DFT results

amorphous InGaZnO4 of low density (5.53 g/cm³), O atom (bonded to 3 Ga; 2.76 Å from the defect) at an O vacancy (charge 0; the missing O was bonded to 1 In and 2 Ga; nearest metals Ga at 1.6 Å, In at 1.7 Å, Ga at 2.5 Å, Zn at 3.0 Å and Ga at 3.5 Å)
functional: LAK on r2SCAN geometries
remark: such values missed their lab check; a learned potential made the glass
C_Q(¹⁷O): 4.64 MHz